{"compound": "IrPtBaSi2", "space_group": "I-4m2, #119", "method": "MS0", "electronic density of states near the Fermi level (within about 0.2 eV) [states/eV per atom]": 0.348}
{"compound": "ScZn3AlO6", "space_group": "R3m", "method": "SCAN+rVV10", "calculated minimum direct band gap [eV]": 2.472}
{"compound": "cubic Laves phase Ni2Y", "method": "DFT (PBEsol)", "calculated bandgap energy [eV]": 0.00}
{"compound": "FeAg3C6N6", "space_group": "P-31m", "method": "HSE06 hybrid DFT", "max. atomic spin moment m_s [Bohr magnetons]": 0.980}
{"compound": "AuAgK2Rb2As2", "space_group": "Pm, #6", "method": "HSE06 hybrid DFT", "calculated minimum direct band gap [eV]": 1.772}
{"compound": "Ni2PdGe4", "space_group": "R-3m, #166", "method": "PET-OMat-S (machine-learned potential)", "ΔE_f [eV per atom]": -0.27}
{"compound": "Zn3Sn", "space_group": "Pm-3m, #221", "system": "lattice fixed to that of SnNi3", "method": "DFT-LDA", "electronic density of states near the Fermi level (within about 0.2 eV) [states/eV per atom]": 0.214, "average Fermi velocity [10⁵ m/s]": 17.66, "arithmetic mean of the Voigt and Reuss shear moduli [GPa]": 92.50, "E_Hill [GPa]": 254.9, "elastic constant C11 [GPa]": 533.4, "elastic constant C12 [GPa]": 254.3}
{"compound": "W3NbS3Se5", "space_group": "P3m1, #156", "system": "+2% isotropic strain within the (0001) plane", "method": "HSE06+D3(BJ)", "calculated bandgap energy [eV]": 0.00}
{"compound": "Cd4ZnS5", "space_group": "I-4m2", "system": "-0.8% biaxial strain in the (001) plane", "method": "DFT (PBEsol)", "median photon energy of the optical transitions [eV]": 5.644, "strain energy [meV per atom]": 0.638, "average in-plane stress (tensile positive) [GPa]": -0.451}
{"compound": "Pb2GeTe4", "space_group": "P21/m", "method": "PET-OMat-S (machine-learned potential)", "lowest optical phonon frequency at Γ (imaginary shown as negative) [1/cm]": -48.96}
{"compound": "FeCrH", "space_group": "Pmma, #51", "method": "rVV10", "electronic density of states near the Fermi level (within about 0.2 eV) [states/eV per atom]": 0.780}
{"compound": "Ir5Mn", "space_group": "Cmmm, #65", "method": "DFT (PBEsol)", "cell volume per atom [Å³ per atom]": 13.7}